Computed values

Compound	Theory	Eckart tunneling factor at the highest transition state (100 °C)	Eckart tunneling factor at the highest transition state (200 °C)	Eckart tunneling factor at the highest transition state (300 °C)	Eckart tunneling factor at the highest transition state (400 °C)
gas-phase reaction ReCl5 + HI → ReCl4I + HCl	ωB97M-V//ωB97X-D3(BJ) (ωB97X-V for some structures)	1.4	1.2	1.2	1.1
the gas-phase protolysis Ni(CH2CHCH2)2 + HBr → Ni(CH2CHCH2)Br + CH3CHCH2	ωB97M-V//ωB97X-D3(BJ)	1.4	1.2	1.2	1.1
the gas-phase ligand exchange MoHCl4 + SiH4 → MoH2Cl3 + SiH3Cl	ωB97M-V//ωB97X-D3(BJ) (ωB97X-V for some structures)	1	1	1	1
the gas-phase protolysis Ti(NH2)3F + NH3 → Ti(NH2)4 + HF	ωB97M-V//ωB97X-D3(BJ)	1	1	1	1